Computed values

Formula & Symmetry & System & Method & Result \\
\hline
SnAu3Sc4 & R-3m, rhombohedral & - & r2SCAN & lattice constant a 4.808 Å; lattice constant c 24.46 Å \\
ReW3S2Se6 & Pm, monoclinic & - & r2SCAN+D3(BJ) & lattice constant a 5.658 Å; lattice constant b 3.240 Å; lattice constant c 12.94 Å \\
rhombohedral bismuth(III) selenide & - & Ga replacing Bi, 1 out of 14 & r2SCAN+D3(BJ) & lattice constant a 4.131 Å; lattice constant c 29.54 Å; mean distance from the doped site to its 6 nearest neighbours 3.104 Å; change in volume per atom -0.057 % \\
MoCs2Br6 & Fm-3m, cubic & Te replacing Br, 1 out of 24 & r2SCAN & lattice constant a 10.86 Å; mean distance from the doped site to its nearest neighbour 2.509 Å; change in volume per atom 1.338 % \\